Calculated properties

* Sr3SiO5 in P4/ncc, at 300 K: DFT-r2SCAN frequency below which phonons contribute 50% of κ_L 56 1/cm, frequency below which phonons contribute 90% of κ_L 307 1/cm
* intermetallic Mg3Ni2Ga in #227: DFT-r2SCAN magnesium phonon band centre 228 1/cm, nickel phonon band centre 167 1/cm, gallium phonon band centre 168 1/cm